Computed values

We ran DFT-r2SCAN on Cu3 O6 Ta1 Zn2(010) (C2/m, No. 12) and found that its γ_surf is 0.7 J m⁻². We ran DFT-HSE06 on Lu2 O7 S2 Ti3 (Cmc2₁, No. 36) and found that its magnetization M is 0.0 μB per atom. We ran DFT-r2SCAN on Ge1 Hf2 O8 Si1 (I4̄, No. 82) and found that its ε∞ is 4.17, its frequency of the lowest-lying optic mode at the zone centre is 145 cm^-1 and its highest zone-centre vibrational frequency including the LO shift is 955 cm^-1. We ran r2SCAN+rVV10 on Sr₂PdC₆H₃ (P3̄c1, No. 165) and found that its atomic volume is 12 Å³/atom. We ran DFT-PBEsol on Ca3TeO6 (R-3) and found that its area-weighted mean surface energy from the Wulff construction is 1.08 J m⁻², its area fraction of the dominant facet family in the Wulff shape is 32 %, its flatness of the equilibrium crystal habit is 1.03, its crystal elongation from the Wulff construction is 1, its sphericity (Wulff construction) is 0.95 and its formation energy of a 5 nm nanoparticle is -2.364 eV/atom. We ran DFT-HSE06 on O4 Pt1 Zn2 (P4₁22, No. 91) and found that its calculated band gap is 3.5 eV. When N6 Sr2 W2 Y1 (I4/mmm, No. 139) is calculated with DFT-r2SCAN, the magnetization M is 0.0 μB per atom. When the (02-21) surface of ScZr3Fe2Al6 (R3m) is calculated with DFT-r2SCAN, the γ_surf is 1.8 J m⁻².